r²SCAN+D4 predicts that Bi6 Te5 Y1 [No. 164] has a mean atomic volume of 35.0 Å^3/atom. r2SCAN predicts that interstitial H in Ta4NbC5 [P63/mmc] has a binding energy Eb of one inserted H atom of -1.00 eV, a relaxation volume of one H interstitial of 2.1 Å³ and a net cell magnetic moment change ΔM for one added H atom of 0.00 μB. HSE06 predicts that europium(II) metaborate (EuB2O4) [No. 56] has a computed bandgap energy of 3.20 eV. r2SCAN gives ScNbNi6 [P-6m2] a computed bandgap energy of 0.00 eV. r²SCAN+rVV10 gives SrTa2N4 [Cmcm] a computed bandgap energy of 0.55 eV. HSE06 predicts that Rb6K2Na3InAl4F24 [Cm] has a computed electronic band gap Eg with SOC included of 6.20 eV. HSE06 gives Zn3Al4O9 [P-1] an enthalpy of formation of -2.54 eV atom⁻¹. r2SCAN gives Y3O2 [P-3m1] a B0 of 66 GPa.